First-principles data

- Heusler Co2NbSn (111), outermost layer Co, subsurface Sn: r²SCAN vacuum work function 3.79 eV
- CdSnF6 (R-3), O on F's site: r2SCAN with HSE06 band edges E(1+/0) - E_VBM 1.74 eV, E_CBM - E(1+/0) 4.51 eV, E(0/1-) - E_VBM 4.04 eV, E_CBM - E(0/1-) 2.22 eV